Simulation summary

SnPt2S2Te2Se2 [Cm] by r²SCAN+D3(BJ) -> Se–neighbour distance averaged over the 3 closest atoms 2.553 Å, Te–neighbour distance averaged over the 3 closest atoms 2.697 Å
Sb2OSSe [C2/m] by r²SCAN+D3(BJ) -> Se–neighbour distance averaged over the 3 closest atoms 2.759 Å
monoclinic Au$_2$Ga$_2$Se$_3$S [Cm] by DFT (r2SCAN) -> Se–neighbour distance averaged over the 3 closest atoms 2.465 Å, S–neighbour distance averaged over the 3 closest atoms 2.351 Å
monoclinic Sn$_2$Ge$_2$Se$_2$STe [Pm] by r²SCAN+rVV10 -> Se–neighbour distance averaged over the 3 closest atoms 2.649 Å, S–neighbour distance averaged over the 3 closest atoms 2.570 Å
monoclinic Hf$_2$Zr$_2$Se$_5$Te$_3$ [Pm] by r²SCAN+D3(BJ) -> Se–neighbour distance averaged over the 3 closest atoms 2.682 Å
monoclinic MgAgSe$_2$O$_6$ [C2/m] by DFT (r2SCAN) -> Se–neighbour distance averaged over the 3 closest atoms 1.706 Å
monoclinic HgIn$_2$Te$_2$Se$_2$ [P2] by hybrid DFT (HSE06) -> Se–neighbour distance averaged over the 3 closest atoms 2.652 Å, Te–neighbour distance averaged over the 3 closest atoms 2.810 Å
monoclinic TeSe$_3$O$_8$ [Pm] by r²SCAN+D3(BJ) -> Se–neighbour distance averaged over the 3 closest atoms 1.742 Å, Te–neighbour distance averaged over the 3 closest atoms 1.919 Å